First-principles data

Cl$_6$GaNaZn$_2$ (C2/c); r²SCAN+rVV10; nearest-neighbour Zn–Cl distance: 2.22 Å; nearest-neighbour Na–Cl distance: 2.72 Å; nearest-neighbour Ga–Cl distance: 2.82 Å
AgF2 (Cmce); r²SCAN+rVV10; nearest-neighbour Ag–F distance: 2.09 Å
BeF$_4$Rb$_2$ (Pnma); r²SCAN; nearest-neighbour Be–F distance: 1.55 Å; nearest-neighbour Rb–F distance: 2.78 Å
AcGeO$_5$Y (C2/c); r²SCAN; nearest-neighbour Ge–O distance: 1.77 Å; nearest-neighbour Y–O distance: 2.12 Å; nearest-neighbour Ac–O distance: 2.30 Å